Relaxed structures from a DFT study of these cases:
- N on Si's site with added H near the interface of SiO2 on Si(001) (model 3)
- N on Si's site near the interface of SiO2 on Si(001) (model 3)

They can include metastable forms and reference structures, such as a clean host or a free molecule. Learned potentials proposed many of the starting structures, and made any amorphous part.

A periodic cell (H6NO69Si132, charge -1), relaxed in HSE06:
208
Lattice="10.8886 0 0 0 10.8886 0 0.5359 0.1607 30.0152" pbc="T T T"
O 2.825 8.172 0.203
O 8.315 2.697 0.299
Si 4.425 4.112 0.661
Si 1.676 7.078 0.663
Si 3.937 9.297 0.686
Si 1.302 1.262 0.759
Si 7.246 1.555 0.824
Si 7.476 7.369 0.832
Si 9.165 9.103 0.793
Si 9.438 3.756 0.885
Si 2.844 5.398 1.9
Si 8.336 5.501 2.031
Si 0.104 8.189 2.019
Si 5.588 8.192 1.996
Si 2.824 10.891 2.033
Si 5.674 2.761 2.102
Si 8.299 10.833 2.145
Si 0.04 2.581 2.22
Si 4.233 6.746 3.323
Si 4.226 1.369 3.377
Si 1.498 4.06 3.356
Si 9.726 6.776 3.43
Si 1.459 9.541 3.414
Si 6.988 4.142 3.456
Si 6.847 9.549 3.459
Si 9.624 1.247 3.577
Si 2.856 2.72 4.741
Si 2.858 8.128 4.699
Si 8.284 8.148 4.739
Si 8.287 2.711 4.827
Si 0.176 5.41 4.779
Si 5.564 5.446 4.78
Si 5.534 10.911 4.812
Si 0.14 10.826 4.871
Si 1.5 1.361 6.139
Si 4.21 4.07 6.13
Si 9.693 4.056 6.145
Si 1.525 6.786 6.125
Si 6.937 6.802 6.132
Si 4.182 9.499 6.117
Si 6.902 1.362 6.18
Si 9.627 9.473 6.165
Si 0.148 2.705 7.524
Si 5.539 2.715 7.524
Si 2.869 5.432 7.508
Si 8.301 5.412 7.471
Si 11.012 8.118 7.486
Si 5.567 8.162 7.488
Si 2.836 10.869 7.481
Si 8.28 10.865 7.516
Si 9.669 6.745 8.842
Si 1.465 9.515 8.831
Si 4.164 1.343 8.866
Si 9.635 1.357 8.87
Si 1.529 4.055 8.881
Si 6.94 4.066 8.851
Si 4.23 6.797 8.876
Si 6.913 9.503 8.882
Si 8.264 2.707 10.247
Si 5.597 5.412 10.223
Si 11.035 5.399 10.207
Si 8.28 8.073 10.191
Si 2.837 8.179 10.196
Si 5.538 10.901 10.204
Si 11.006 10.878 10.197
Si 2.86 2.703 10.294
Si 1.516 6.772 11.541
Si 9.628 9.477 11.48
Si 1.424 1.348 11.621
Si 6.823 1.39 11.606
Si 4.323 4.031 11.639
Si 9.661 4.076 11.582
Si 6.972 6.704 11.627
Si 4.174 9.563 11.566
Si 5.554 8.141 12.825
Si 10.984 8.129 12.825
Si 8.169 10.776 12.767
Si 2.938 5.435 12.882
Si 10.905 2.681 12.995
Si 2.849 10.948 12.974
Si 8.343 5.335 13.065
Si 5.704 2.814 13.181
Si 1.462 9.458 14.148
Si 9.321 1.269 14.19
Si 1.521 4.106 14.176
Si 6.827 9.489 14.223
Si 4.365 6.76 14.253
Si 9.684 6.849 14.29
Si 4.14 1.469 14.417
Si 7.556 3.791 14.756
N 8.007 2.006 15.143
Si 10.839 10.764 15.371
Si 11.148 5.508 15.531
Si 2.892 8.158 15.498
Si 8.218 8.181 15.609
Si 5.522 10.903 15.621
Si 5.942 5.54 15.671
Si 2.894 3.055 15.786
O 0.881 0.998 16.112
Si 9.704 3.905 16.319
Si 7.313 1.206 16.535
Si 9.357 9.763 16.832
Si 4.221 4.628 16.883
Si 1.829 6.607 16.864
Si 4.021 9.631 16.892
Si 0.429 2.248 17.058
O 8.351 0.13 17.22
O 1.934 2.892 17.163
Si 6.907 7.097 17.248
O 3.078 5.695 17.418
H 3.065 10.543 17.582
O 6.937 2.317 17.678
H 9.3 4.273 17.689
O 1.056 7.285 18.133
O 4.97 4.028 18.21
O 9.895 9.017 18.199
Si 5.397 8.53 18.381
O 10.817 1.565 18.451
Si 6.365 3.405 18.727
Si 10.595 7.718 18.888
O 7.518 4.508 19.026
O 9.577 6.453 18.96
Si 7.996 6.064 19.144
O 6.001 9.803 19.265
O 4.801 7.51 19.536
Si 10.8 1.377 20.041
O 5.962 2.751 20.141
O 11.047 8.187 20.371
O 0.591 10.851 20.507
O 9.262 1.331 20.588
O 0.715 2.627 20.637
O 7.761 6.407 20.742
Si 5.64 10.368 20.741
O 4.563 0.685 20.8
O 3.341 3.007 20.852
Si 4.752 2.269 21.087
Si 4.596 7.637 21.134
Si 10.894 9.529 21.245
O 1.626 4.963 21.376
O 6.992 10.95 21.388
Si 1.875 3.347 21.474
O 3.061 7.268 21.464
O 9.312 9.767 21.509
Si 8.555 0.299 21.623
O 4.984 9.146 21.583
O 5.527 6.63 21.983
Si 7.047 6.125 22.165
Si 2.301 6.11 22.288
O 5.248 2.559 22.606
O 7.029 4.555 22.595
O 0.734 9.298 22.67
O 1.708 2.772 22.975
O 8.744 0.871 23.115
O 3.399 5.301 23.152
O 1.263 6.798 23.309
O 7.727 6.953 23.387
Si 6.203 3.494 23.508
H 2.114 3.216 23.721
Si 0.639 8.19 23.841
O 10.005 7.888 24.232
O 7.173 2.542 24.381
Si 8.059 1.2 24.523
O 5.311 4.323 24.579
Si 3.912 5.111 24.65
Si 8.61 7.269 24.702
O 7.141 10.823 24.994
O 1.396 8.733 25.148
O 2.754 4.203 25.341
O 4.087 6.545 25.353
O 8.835 5.885 25.534
O 9.27 1.479 25.556
O 7.934 8.38 25.68
O 5.418 8.825 25.791
H 2.857 10.636 25.924
Si 6.861 9.558 25.972
O 0.752 2.682 26.176
Si 2.122 9.458 26.395
Si 4.513 7.646 26.454
Si 2.028 3.563 26.631
Si 10.142 2.253 26.663
O 9.372 3.648 27.001
Si 8.992 5.23 27.006
O 3.177 8.37 27.019
O 3.115 2.626 27.369
O 5.306 4.138 27.431
O 1.028 9.941 27.494
O 6.913 10.167 27.48
O 1.6 4.769 27.607
O 5.338 6.823 27.592
O 5.36 1.432 27.789
O 7.586 5.41 27.776
O 10.179 6.04 27.779
O 10.335 1.192 27.882
Si 4.57 2.818 28.041
Si 6.015 5.442 28.113
Si 6.141 0.221 28.547
Si 0.578 5.507 28.613
Si 11.029 10.771 28.566
O 9.946 9.762 29.238
O 1.401 6.682 29.353
H 7.729 7.275 29.417
O 5.094 10.185 29.365
O 7.201 0.924 29.532
O 4.423 3.128 29.621
O 10.912 4.423 29.664
O 5.803 5.329 29.722
O 1.04 0.358 29.815
H 2.42 2.412 29.869

A periodic cell (H7NO69Si132, charge -2), relaxed in r2SCAN:
209
Lattice="10.8886 0 0 0 10.8886 0 0.5359 0.1607 30.0152" pbc="T T T"
O 2.806 8.184 0.132
O 8.32 2.691 0.227
Si 4.386 4.109 0.646
Si 1.65 7.098 0.608
Si 3.925 9.304 0.622
Si 1.282 1.283 0.726
Si 9.129 9.092 0.741
Si 7.244 1.56 0.774
Si 9.427 3.763 0.831
Si 7.445 7.372 0.768
Si 2.804 5.406 1.85
Si 5.566 8.201 1.937
Si 2.826 0.021 1.963
Si 5.67 2.766 2.048
Si 8.316 5.505 1.957
Si 0.078 8.2 1.961
Si 8.288 10.833 2.09
Si 10.923 2.61 2.176
Si 4.224 1.376 3.318
Si 1.48 4.075 3.322
Si 4.211 6.755 3.261
Si 1.448 9.554 3.339
Si 6.976 4.153 3.393
Si 9.705 6.775 3.366
Si 6.832 9.553 3.405
Si 9.619 1.253 3.515
Si 2.84 8.14 4.627
Si 2.852 2.723 4.677
Si 8.278 2.725 4.747
Si 0.147 5.417 4.726
Si 5.545 5.451 4.712
Si 8.27 8.147 4.671
Si 5.521 0.029 4.752
Si 0.134 10.828 4.805
Si 4.163 9.506 6.049
Si 1.503 1.355 6.073
Si 6.907 1.375 6.102
Si 4.197 4.077 6.069
Si 9.668 4.055 6.089
Si 1.504 6.798 6.056
Si 6.923 6.802 6.068
Si 9.623 9.465 6.095
Si 0.133 2.69 7.436
Si 5.551 2.729 7.445
Si 2.837 5.436 7.433
Si 8.291 5.425 7.421
Si 11.007 8.123 7.435
Si 5.544 8.163 7.409
Si 2.827 10.862 7.434
Si 8.276 10.864 7.428
Si 9.668 1.31 8.791
Si 4.186 1.352 8.776
Si 1.475 4.059 8.793
Si 6.935 4.074 8.796
Si 4.19 6.812 8.793
Si 9.656 6.766 8.802
Si 1.464 9.499 8.805
Si 6.899 9.512 8.782
Si 2.835 2.701 10.149
Si 8.312 2.68 10.125
Si 5.561 5.454 10.128
Si 8.271 8.137 10.123
Si 5.529 10.88 10.124
Si 11.01 5.397 10.17
Si 2.82 8.157 10.189
Si 11.011 10.84 10.193
Si 1.507 1.331 11.534
Si 6.917 1.324 11.456
Si 9.656 4.025 11.527
Si 4.212 4.078 11.478
Si 6.925 6.792 11.511
Si 9.618 9.455 11.52
Si 4.184 9.56 11.533
Si 1.489 6.735 11.551
Si 5.737 2.865 12.774
Si 8.092 5.216 12.831
Si 5.566 8.192 12.837
Si 8.233 10.841 12.827
Si 11.042 2.678 12.887
Si 2.936 5.434 12.926
Si 10.88 7.98 12.877
Si 2.885 10.936 12.964
N 6.886 4.049 13.389
Si 9.558 1.337 14.14
Si 1.392 9.396 14.143
Si 1.567 4.035 14.246
Si 4.367 1.514 14.316
Si 9.483 6.583 14.336
Si 4.308 6.872 14.282
Si 6.894 9.512 14.258
H 6.631 4.349 14.352
Si 10.869 10.75 15.391
Si 2.807 8.172 15.536
Si 8.409 2.717 15.623
Si 11.074 5.339 15.626
Si 3.157 3.013 15.725
Si 5.852 5.85 15.746
Si 8.257 8.159 15.654
Si 5.644 10.953 15.672
O 1.094 0.855 16.073
Si 4.021 9.675 16.844
Si 10.194 3.558 16.867
Si 4.275 4.709 16.871
Si 1.786 6.537 16.902
Si 9.411 9.728 16.915
Si 7.372 1.151 16.963
Si 0.957 1.98 17.232
O 2.505 2.498 17.2
Si 6.885 7.234 17.335
O 2.962 5.544 17.462
O 8.32 10.801 17.53
H 3.113 10.604 17.575
O 5.014 3.993 18.156
H 9.837 3.951 18.249
O 1.095 7.175 18.242
O 10.035 8.975 18.242
O 6.794 1.978 18.272
Si 5.379 8.632 18.4
O 0.474 1.171 18.571
Si 6.331 3.408 18.867
O 7.564 4.476 18.912
O 9.568 6.424 18.972
Si 10.633 7.653 18.961
Si 7.976 6.048 19.118
O 5.924 9.928 19.282
O 4.735 7.619 19.557
Si 10.973 1.221 20.124
O 5.873 3.14 20.397
O 9.371 1.167 20.468
O 11.039 8.107 20.474
O 0.677 2.599 20.709
O 7.727 6.34 20.729
Si 5.637 10.46 20.771
O 0.718 10.763 20.793
O 4.634 0.831 20.854
O 3.27 3.03 21.008
Si 4.727 2.399 21.24
Si 4.569 7.724 21.158
O 1.587 4.993 21.425
Si 10.925 9.423 21.399
O 7.042 10.953 21.391
O 3.047 7.307 21.535
Si 8.613 0.273 21.598
Si 1.792 3.371 21.569
O 4.947 9.243 21.611
O 9.343 9.716 21.643
O 5.521 6.714 21.989
Si 7.019 6.142 22.164
Si 2.345 6.094 22.335
O 7.001 4.589 22.658
O 5.195 2.588 22.787
O 0.757 9.156 22.817
O 8.782 0.989 23.039
O 1.558 2.849 23.082
O 3.492 5.258 23.123
O 7.727 6.991 23.361
O 1.364 6.691 23.469
Si 6.217 3.534 23.608
H 2.027 3.269 23.809
Si 0.673 8.054 23.984
O 10.04 7.71 24.322
O 7.219 2.572 24.439
Si 8.105 1.216 24.478
O 5.364 4.393 24.692
Si 3.935 5.133 24.66
Si 8.578 7.215 24.714
O 7.198 10.806 24.896
O 2.763 4.216 25.32
O 4.038 6.589 25.34
O 1.377 8.621 25.307
O 9.322 1.431 25.524
O 8.68 5.806 25.528
O 7.957 8.373 25.675
O 5.442 8.837 25.719
Si 6.888 9.569 25.909
H 2.839 10.607 25.876
O 0.757 2.695 26.151
Si 4.552 7.67 26.431
Si 2.157 9.445 26.455
Si 10.158 2.232 26.642
Si 2.034 3.571 26.611
O 9.352 3.603 26.981
Si 8.957 5.18 26.998
O 3.266 8.414 27.078
O 3.111 2.612 27.334
O 5.279 4.15 27.425
O 6.928 10.2 27.406
O 5.415 6.833 27.529
O 1.623 4.784 27.584
O 1.104 9.966 27.568
O 5.36 1.44 27.74
O 10.177 6.024 27.683
O 7.598 5.338 27.85
O 10.358 1.189 27.871
Si 4.559 2.815 28.021
Si 6.014 5.438 28.112
Si 6.144 0.225 28.492
Si 0.568 5.523 28.559
Si 11.017 10.766 28.585
O 9.906 9.738 29.172
O 1.367 6.722 29.285
H 7.688 7.298 29.349
O 5.094 10.17 29.286
O 7.204 0.923 29.478
O 4.4 3.109 29.603
O 10.895 4.436 29.602
H 2.333 2.375 29.734
O 5.742 5.356 29.711
O 0.94 0.337 29.896

A periodic cell (H7NO69Si132, charge -1, net moment 1 μB), relaxed in r2SCAN:
209
Lattice="10.8886 0 0 0 10.8886 0 0.5359 0.1607 30.0152" pbc="T T T"
O 2.811 8.179 0.136
O 8.325 2.69 0.229
Si 4.391 4.107 0.633
Si 1.654 7.091 0.596
Si 3.931 9.302 0.613
Si 1.282 1.275 0.713
Si 9.134 9.089 0.73
Si 7.247 1.555 0.761
Si 9.436 3.762 0.819
Si 7.448 7.365 0.754
Si 2.811 5.402 1.846
Si 5.574 8.195 1.932
Si 2.83 0.019 1.958
Si 5.674 2.762 2.041
Si 8.32 5.503 1.951
Si 0.086 8.195 1.955
Si 8.294 10.832 2.084
Si 0.044 2.609 2.17
Si 4.231 1.371 3.313
Si 1.488 4.072 3.319
Si 4.22 6.748 3.257
Si 1.455 9.55 3.335
Si 6.984 4.146 3.389
Si 9.712 6.771 3.361
Si 6.84 9.548 3.399
Si 9.63 1.249 3.507
Si 2.848 8.135 4.63
Si 2.861 2.718 4.681
Si 0.156 5.416 4.728
Si 5.557 5.446 4.713
Si 8.277 8.142 4.677
Si 8.291 2.717 4.75
Si 0.143 10.826 4.806
Si 5.531 10.913 4.753
Si 1.512 1.351 6.075
Si 6.917 1.367 6.103
Si 4.207 4.073 6.072
Si 9.68 4.052 6.091
Si 1.512 6.795 6.059
Si 6.93 6.796 6.072
Si 4.173 9.502 6.051
Si 9.632 9.463 6.097
Si 0.148 2.687 7.444
Si 5.562 2.723 7.448
Si 2.849 5.433 7.439
Si 8.3 5.42 7.425
Si 11.016 8.12 7.44
Si 5.552 8.159 7.415
Si 2.836 10.859 7.437
Si 8.285 10.858 7.437
Si 4.198 1.347 8.778
Si 9.678 1.307 8.794
Si 1.494 4.055 8.802
Si 6.944 4.07 8.801
Si 4.199 6.809 8.802
Si 9.666 6.759 8.804
Si 1.474 9.496 8.807
Si 6.908 9.503 8.792
Si 8.321 2.676 10.128
Si 5.572 5.449 10.136
Si 8.277 8.118 10.13
Si 5.535 10.874 10.13
Si 2.862 2.701 10.16
Si 11.024 5.397 10.172
Si 2.829 8.156 10.194
Si 11.02 10.838 10.192
Si 1.524 1.329 11.525
Si 6.921 1.325 11.456
Si 9.666 4.026 11.524
Si 4.238 4.078 11.501
Si 6.931 6.775 11.528
Si 9.625 9.446 11.511
Si 4.19 9.557 11.54
Si 1.499 6.735 11.554
Si 5.764 2.856 12.804
Si 5.568 8.184 12.843
Si 8.226 10.82 12.811
Si 11.069 2.688 12.87
Si 8.111 5.199 12.851
Si 2.946 5.438 12.931
Si 10.888 7.984 12.873
Si 2.888 10.938 12.966
N 6.966 3.981 13.469
Si 9.595 1.308 14.078
Si 1.395 9.401 14.14
Si 1.575 4.041 14.248
Si 4.355 1.521 14.324
Si 9.487 6.602 14.332
Si 4.314 6.87 14.298
Si 6.893 9.508 14.261
H 6.638 4.357 14.387
Si 10.871 10.745 15.4
Si 2.807 8.177 15.535
Si 8.488 2.624 15.622
Si 11.079 5.365 15.606
Si 3.147 3.021 15.744
Si 8.251 8.163 15.661
Si 5.613 10.935 15.662
Si 5.84 5.834 15.767
O 1.083 0.872 16.069
Si 10.199 3.604 16.859
Si 4.25 4.722 16.901
Si 1.772 6.561 16.905
Si 4.003 9.673 16.86
Si 9.394 9.741 16.92
Si 7.3 1.141 16.956
Si 0.935 1.984 17.237
O 2.475 2.518 17.214
Si 6.878 7.237 17.338
O 2.934 5.56 17.474
O 8.306 10.837 17.503
H 3.096 10.616 17.573
O 6.754 2.013 18.234
O 4.98 4.024 18.197
H 9.785 3.977 18.228
O 1.068 7.214 18.225
O 9.998 8.999 18.258
Si 5.372 8.636 18.411
O 0.426 1.179 18.559
Si 6.307 3.428 18.881
O 7.547 4.488 18.908
O 9.557 6.436 18.967
Si 10.611 7.675 18.968
Si 7.967 6.058 19.128
O 5.921 9.934 19.281
O 4.736 7.617 19.559
Si 10.961 1.23 20.127
O 5.878 3.126 20.407
O 9.362 1.182 20.477
O 11.029 8.12 20.474
O 0.686 2.609 20.683
O 7.721 6.346 20.734
Si 5.633 10.461 20.777
O 0.713 10.772 20.783
O 4.626 0.829 20.857
O 3.274 3.036 21.013
Si 4.565 7.721 21.163
Si 4.724 2.394 21.253
O 1.583 4.998 21.416
Si 10.923 9.436 21.405
O 7.038 10.958 21.388
O 3.041 7.308 21.529
Si 8.607 0.284 21.608
Si 1.79 3.377 21.563
O 4.947 9.24 21.61
O 9.343 9.729 21.651
O 5.515 6.708 21.989
Si 7.013 6.139 22.171
Si 2.338 6.096 22.331
O 6.998 4.585 22.655
O 5.197 2.58 22.797
O 0.764 9.166 22.816
O 8.772 1.002 23.047
O 1.541 2.848 23.07
O 3.483 5.259 23.119
O 7.719 6.99 23.364
O 1.356 6.696 23.463
Si 6.215 3.535 23.615
H 2.011 3.258 23.804
Si 0.669 8.06 23.98
O 10.033 7.723 24.307
Si 8.096 1.22 24.487
O 7.215 2.579 24.455
O 5.361 4.402 24.689
Si 3.927 5.132 24.655
Si 8.578 7.218 24.711
O 7.188 10.807 24.893
O 2.762 4.201 25.309
O 4.022 6.586 25.341
O 1.369 8.62 25.308
O 9.312 1.424 25.535
O 8.691 5.81 25.524
O 7.954 8.373 25.674
O 5.437 8.832 25.711
Si 6.882 9.566 25.902
H 2.833 10.61 25.865
O 0.753 2.686 26.145
Si 4.544 7.67 26.425
Si 2.154 9.448 26.448
Si 10.154 2.231 26.642
Si 2.029 3.564 26.6
O 9.355 3.606 26.984
Si 8.955 5.182 26.993
O 3.263 8.42 27.076
O 3.102 2.61 27.338
O 5.271 4.149 27.421
O 6.924 10.194 27.401
O 5.407 6.834 27.526
O 1.616 4.786 27.564
O 1.106 9.971 27.568
O 5.358 1.44 27.736
O 10.167 6.026 27.694
O 7.592 5.337 27.84
O 10.357 1.193 27.879
Si 4.553 2.813 28.015
Si 6.008 5.439 28.1
Si 6.144 0.224 28.48
Si 0.569 5.521 28.547
Si 11.015 10.766 28.579
O 9.904 9.733 29.165
O 1.371 6.716 29.279
H 7.695 7.295 29.334
O 5.097 10.171 29.284
O 7.207 0.918 29.47
O 4.402 3.104 29.601
O 10.911 4.429 29.597
H 2.335 2.36 29.716
O 5.743 5.355 29.703
O 0.928 0.327 29.904

A periodic cell (H7NO69Si132, charge +2), relaxed in r2SCAN:
209
Lattice="10.8886 0 0 0 10.8886 0 0.5359 0.1607 30.0152" pbc="T T T"
O 8.353 2.677 0.248
O 2.838 8.168 0.157
Si 4.423 4.096 0.611
Si 1.681 7.078 0.591
Si 3.956 9.292 0.614
Si 1.306 1.246 0.693
Si 7.474 7.337 0.747
Si 9.153 9.069 0.717
Si 7.271 1.541 0.751
Si 9.473 3.745 0.817
Si 2.847 5.389 1.849
Si 5.605 8.175 1.93
Si 5.699 2.749 2.046
Si 8.35 5.485 1.963
Si 0.108 8.184 1.962
Si 2.851 10.892 1.968
Si 8.322 10.812 2.086
Si 0.087 2.588 2.168
Si 4.252 6.732 3.25
Si 4.261 1.353 3.312
Si 1.524 4.055 3.311
Si 1.485 9.53 3.335
Si 7.02 4.12 3.391
Si 9.744 6.754 3.363
Si 6.871 9.527 3.394
Si 9.666 1.229 3.492
Si 2.882 8.115 4.64
Si 2.891 2.704 4.686
Si 0.194 5.396 4.729
Si 5.591 5.434 4.713
Si 8.309 8.128 4.684
Si 8.333 2.688 4.764
Si 0.172 10.808 4.811
Si 5.563 10.893 4.754
Si 1.543 1.333 6.073
Si 6.956 1.332 6.107
Si 9.733 4.024 6.093
Si 4.246 4.058 6.063
Si 1.548 6.769 6.06
Si 6.965 6.777 6.069
Si 9.664 9.449 6.098
Si 4.212 9.481 6.052
Si 5.601 2.704 7.439
Si 2.893 5.413 7.446
Si 8.336 5.387 7.41
Si 0.159 8.099 7.435
Si 5.591 8.139 7.428
Si 2.872 10.844 7.434
Si 0.203 2.67 7.475
Si 8.321 10.828 7.465
Si 4.249 1.325 8.765
Si 9.708 1.299 8.805
Si 1.584 4.022 8.835
Si 6.985 4.043 8.79
Si 9.707 6.711 8.777
Si 4.241 6.786 8.808
Si 1.508 9.478 8.786
Si 6.955 9.453 8.824
Si 5.617 5.413 10.137
Si 8.315 8.015 10.147
Si 5.58 10.867 10.126
Si 2.984 2.676 10.213
Si 8.342 2.672 10.153
Si 0.183 5.372 10.151
Si 2.864 8.15 10.178
Si 11.056 10.818 10.175
Si 1.574 1.309 11.498
Si 6.926 1.332 11.486
Si 9.69 4.048 11.516
Si 1.531 6.727 11.515
Si 9.657 9.394 11.451
Si 4.215 9.565 11.512
Si 4.386 4.059 11.595
Si 6.946 6.685 11.584
Si 8.225 10.732 12.724
Si 11.097 2.669 12.81
Si 10.938 7.996 12.834
Si 5.585 8.187 12.803
Si 2.95 5.405 12.882
Si 5.909 2.843 13.01
Si 8.181 5.16 12.98
Si 2.922 10.935 12.96
N 7.308 3.765 13.81
Si 9.637 1.187 13.929
Si 1.443 9.398 14.11
Si 1.555 4.052 14.194
Si 4.267 6.886 14.185
Si 6.891 9.49 14.245
Si 9.552 6.673 14.311
Si 4.314 1.531 14.396
Si 8.365 2.847 14.909
Si 10.895 10.713 15.369
Si 2.779 8.107 15.544
Si 11.078 5.39 15.554
Si 8.241 8.159 15.64
Si 5.466 10.801 15.646
H 7.343 2.058 15.828
Si 3.005 3.033 15.766
Si 5.588 6.03 15.88
O 1.025 0.888 16.078
Si 9.916 3.645 16.532
Si 1.718 6.534 16.938
Si 3.901 9.592 16.92
Si 9.389 9.747 16.866
Si 4.138 4.658 16.966
Si 7.011 0.942 17.073
Si 0.675 2.044 17.162
O 2.167 2.705 17.198
O 8.356 0.099 17.313
Si 6.898 7.26 17.357
O 2.889 5.567 17.551
H 2.995 10.582 17.566
H 9.245 4.003 17.79
O 6.79 2.067 18.183
O 4.953 3.969 18.192
O 0.991 7.287 18.173
O 9.888 9.033 18.247
O 11.032 1.317 18.495
Si 5.34 8.646 18.458
Si 6.278 3.435 18.93
O 7.485 4.515 18.94
O 9.517 6.454 18.945
Si 10.546 7.72 18.967
Si 7.944 6.068 19.192
O 5.893 9.984 19.259
O 4.801 7.586 19.582
Si 10.859 1.312 20.109
O 5.854 3.069 20.417
O 10.981 8.175 20.447
O 9.282 1.275 20.525
O 0.672 2.664 20.605
O 0.641 10.826 20.667
O 7.709 6.361 20.77
Si 5.603 10.482 20.799
O 4.569 0.825 20.86
O 3.249 3.059 21.001
Si 4.57 7.704 21.198
Si 4.672 2.386 21.289
O 1.557 5.031 21.387
Si 10.89 9.506 21.374
O 7.002 10.995 21.38
Si 1.755 3.411 21.539
O 3.036 7.309 21.491
O 4.946 9.234 21.594
O 9.311 9.787 21.626
Si 8.565 0.335 21.651
O 5.513 6.704 22.028
Si 7.01 6.13 22.228
Si 2.304 6.124 22.322
O 6.981 4.565 22.657
O 5.165 2.58 22.814
O 0.763 9.245 22.76
O 1.475 2.858 23.025
O 8.727 1.021 23.09
O 3.435 5.282 23.116
O 1.316 6.768 23.414
O 7.734 6.981 23.39
Si 6.186 3.534 23.642
H 1.925 3.244 23.785
Si 0.664 8.146 23.944
O 10.023 7.836 24.279
Si 8.057 1.224 24.541
O 7.167 2.579 24.496
O 5.329 4.432 24.678
Si 3.883 5.142 24.654
Si 8.61 7.247 24.727
O 7.16 10.8 24.916
O 1.401 8.704 25.249
O 2.733 4.182 25.289
O 3.973 6.589 25.35
O 8.787 5.834 25.518
O 9.276 1.431 25.58
O 7.946 8.364 25.698
O 5.424 8.818 25.718
Si 6.866 9.55 25.919
H 2.867 10.659 25.906
O 0.745 2.666 26.156
Si 4.513 7.669 26.432
Si 2.163 9.489 26.437
Si 2.022 3.551 26.595
Si 10.144 2.237 26.67
O 9.367 3.625 27.011
Si 8.978 5.203 26.996
O 3.238 8.433 27.078
O 3.107 2.611 27.336
O 5.282 4.142 27.416
O 6.923 10.172 27.421
O 5.366 6.829 27.539
O 1.09 9.985 27.549
O 1.619 4.781 27.555
O 5.369 1.436 27.737
O 10.171 6.039 27.743
O 7.589 5.378 27.796
O 10.348 1.208 27.918
Si 4.561 2.809 28.003
Si 6.01 5.443 28.08
Si 6.151 0.223 28.48
Si 0.588 5.515 28.549
Si 11.015 10.766 28.575
O 9.911 9.721 29.166
O 1.402 6.703 29.288
H 7.72 7.255 29.333
O 5.104 10.182 29.303
O 7.219 0.913 29.474
O 4.416 3.095 29.599
O 10.954 4.421 29.616
H 2.367 2.321 29.696
O 5.778 5.343 29.697
O 0.935 0.297 29.916
